DFT results

Crystal  Symmetry  System  Theory  Result
ZrPb2O4  P42/mbc, no. 135  -  HSE  total magnetic moment per atom 0.00 μB/atom
TaTiRhMg2O8  C2, no. 5  -  HSE  E_form -2.57 eV per atom
BaGe2O5  Cmce  -  HSE  calculated direct band gap 3.96 eV; calculated energy gap including spin-orbit interaction 3.96 eV; density ρ 6.12 g/cm^3; energy above the convex hull of competing phases 59 meV/atom
Nb2La2C3  P21/m, no. 11  -  r²SCAN  density ρ 6.37 g/cm^3; cohesive energy 6.62 eV per atom; DOS at the Fermi level 0.506 per eV per atom
Sc5Ir4Ga  Cmmm  -  r²SCAN  E_form -1.03 eV per atom
HfLu4Ge3O14  R-3m, no. 166  neutral point defect V_O  r²SCAN  vacancy-induced change in total magnetic moment 0.00 μ_B
V2InO5  Cmcm, no. 63  neutral point defect Vac_O, O-rich regime  r²SCAN  formation energy 3.83 eV
Ba2Y2Sc6Zn2In2O3  I4/mmm  -  r²SCAN  volume 22.1 Å³/atom
Ti2Nb4N3I2Cl4  C2/m  -  r²SCAN+D4  volume 18.6 Å³/atom
Ni3PbO4  P4/nmm, no. 129  -  r²SCAN+U  total magnetic moment per atom 0.00 μB/atom
BaAs  P-62m, no. 189  -  r²SCAN  volume 36.4 Å³/atom
Cs3TeSe  P-6, no. 174  neutral point defect V_Cs  r²SCAN+rVV10  vacancy-induced change in total magnetic moment 0.39 μ_B